Calculated properties

At the HSE06@PBE level, InGaAlN3 [P3m1, trigonal] (+0.75% (0001) biaxial strain) shows a theoretical direct band gap of 1.882 eV.
According to PBE+D3(BJ)+SOC, rubidium tin tribromide [Pm-3m, cubic] (+1% (111) biaxial strain) (remark: doubtful: the gap is so narrow that the bands may be inverted) has a conduction-band effective mass of 0.07 m_0.